Simulation summary

| Formula | Space group | Case | Theory | Remark | Result |
|---|---|---|---|---|---|
| titanium tantalum germanide (Ti2TaGe) | #123 | (110) face, 4.7 Å thick film | r2SCAN+SOC | - | E_surf 1.9 J/m2 |
| lithium rhenium bromide (Li2ReBr6) | #162 | - | HSE06 hybrid DFT | not the ground state | magnetic moment 0.3 μ_B/atom |
| barium platinum antimonide (Ba6PtSb2) | #157 | As at the Sb position, substitution level 1/6 | r2SCAN meta-GGA | - | unit-cell parameter a 9.080 Å; cell length c 4.960 Å; mean distance between the dopant and its 9 nearest neighbours 3.553 Å; atomic volume change ΔΩ/Ω0 -1.454 % |
| barium niobium oxide (BaNb4O6) | #123 | B at the O position (6-fold site), substitution level 1/24 | GGA-PBEsol | - | electronic density of states near the Fermi level (within about 0.4 eV) 0.269 states/eV per atom |
| ScMo2Al4 intermetallic | #139 | (101) face, 16.5 Å thick film | r2SCAN meta-GGA | - | vacuum work function 4.6 eV |
| chalcopyrite ZnSiAs2 | #122 | - | HSE06 hybrid DFT | - | V/N 22 A^3/atom |
| potassium lithium tantalum oxide (KLi6TaO6) | #166 | neutral K vacancy, cell size N_atoms = 56 | MS-PBEl | - | calculated largest spacing between adjacent energy levels near the Fermi level 4.918 eV; calculated highest occupied to lowest unoccupied eigenvalue gap 0.000 eV |
| NbSe4 | P4/mcc | (100) surface, 11.8 Å film | GGA-PBEsol | - | mean NN distance 2.575 Å; slab thickness between the outermost nuclei 9.660 Å; shortest interatomic distance d_min 2.471 Å |
| LiCdPSe4 (100) surface | #82 | 9.3 Å thick film | HISS+SOC | - | EA 3.4 eV |
| Mo4Rh5Zn | P4/mmm | (110) surface, 3.9 Å film | r2SCAN meta-GGA | - | E_surf 2.6 J/m2 |
| ordered Mg2In2.5Ga0.5 (101) surface | #123 | 12.8 Å thick film | GGA-PBEsol | - | calculated energy gap 0.0 eV |
| Mo2Ni intermetallic | #140 | - | MACE-MPA-0 (machine-learned potential) | - | V/N 14 A^3/atom |
| BaMg2LaCo intermetallic | #123 | neutral La on the Mg site, cell size N_atoms = 30 | GGA-PBEsol | - | electronic density of states near the Fermi level (within about 0.4 eV) 0.791 states/eV per atom |
| zirconium platinum silicide (Zr2PtSi2) | #127 | Ir at the Pt position, substitution level 1/6 | PET-OMat-S (machine-learned potential) | - | energy of substitution -0.1 eV |
| sodium calcium ruthenium oxide (NaCa3RuO6) | #167 | Mn at the Ru position, substitution level 1/4 | GGA-PBEsol | not the ground state | net μ_spin per cell 11 Bohr magnetons; maximum atom-resolved spin moment 2.414 Bohr magnetons |
| nickel antimonide (Ni8Sb) | #139 | (110) face, 10.6 Å thick film | HSE06 hybrid DFT | - | magnetic moment 0.5 μ_B/atom |
| MoPd7 intermetallic | #139 | (100) face, 3.9 Å thick film | HSE06 hybrid DFT | - | calculated energy gap 0.0 eV |
| Nb3Mo3CoCu | R3 | - | SOGGA | - | electronic density of states near the Fermi level (within about 0.4 eV) 1.111 states/eV per atom; DOS spin polarization near EF 4.16 %; maximum atom-resolved spin moment 0.839 Bohr magnetons |
| CaY2Se4 | Imma | Cl substituting for Se (4-fold site), 1 in 32 | PET-OMat-S (machine-learned potential) | - | energy of substitution -0.9 eV |
| Sc4AgZnGa2 | R-3m | Ti substituting for Sc (8-fold site), 1 in 16 | r2SCAN meta-GGA | - | unit-cell parameter a 4.739 Å; cell length c 23.17 Å; mean distance between the dopant and its 8 nearest neighbours 2.898 Å; atomic volume change ΔΩ/Ω0 -0.901 % |
| Rh4Cu2Ag3 intermetallic | #71 | - | DFT-LDA | - | formation energy 0.2 eV/atom |
| perovskite NaFeF3 (001) surface | - | 8.1 Å thick film | HISS | - | magnetic moment 0.8 μ_B/atom |
| Ti5MoRu4 intermetallic | #123 | (110) face, 8.6 Å thick film | r2SCAN meta-GGA | - | electronic density of states near the Fermi level (within about 0.2 eV) 0.824 states/eV per atom |
| AgSbS3 | #12 | - | vdW-DF3-opt1 | doubtful: it includes the strain energy of another functional's geometry | formation energy -0.2 eV/atom |
| Nb6VPt intermetallic | #139 | - | GGA-PBEsol | - | bulk modulus B 202 GPa |
| PtNi5 intermetallic | #164 | (10-10) face, 8.9 Å thick film | HSE06 hybrid DFT | - | electronic density of states near the Fermi level (within about 0.2 eV) 0.245 states/eV per atom; DOS spin polarization near EF 3.53 %; maximum atom-resolved spin moment 1.203 Bohr magnetons |
| LaPd | Pnma | Zr substituting for La, 25% Zr | r2SCAN meta-GGA | - | electronic density of states near the Fermi level (within about 0.4 eV) 0.744 states/eV per atom |
| TaPdZn2 intermetallic | #123 | neutral Pd on the Ta site, cell size N_atoms = 32 | r2SCAN meta-GGA | - | average outward displacement of the defect's nearest neighbors -0.022 Å; maximum host-atom displacement 0.053 Å |
| Sr8BiSb5 | I-4 | - | GGA-PBEsol | - | electronic density of states near the Fermi level (within about 0.4 eV) 0.722 states/eV per atom |
| scandium telluride (Sc8Te) | #189 | - | r2SCAN meta-GGA | - | unit-cell parameter a 8.477 Å; cell length c 3.538 Å |
| ordered Hg0.5Zn0.5S (010) surface | #26 | 20.7 Å thick film | HSE06 hybrid DFT | - | EA 4.5 eV |
| Rb3NbSeTe3 | #160 | - | r2SCAN meta-GGA | - | unit-cell parameter a 12.62 Å; cell length c 7.332 Å |